We ran PBEsol+DMFT at 600 K, paramagnetic on Co2PtS3 (space group P42/mmc) (double counting: following, kelvin: 600) and found that its paramagnet's gap by DMFT is 0.9 eV, its paramagnet's largest lasting local moment along one axis by DMFT is 2.6 μB and its largest instantaneous local moment along one axis by DMFT is 2.72 μB. When Sc2NiAl4Si2 (space group I4/mmm) is calculated with DFT (r2SCAN), the net moment is 0.0 μB/atom. We ran hybrid DFT (HSE06) on gadolinium(II) iodide (GdI2) (space group P2/c) and found that its theoretical band gap is 0.0 eV. When barium fluorogermanate (BaGeF6) (space group Fm-3m) is calculated with DFT (PBE), the energy of formation is -3.1 eV/atom.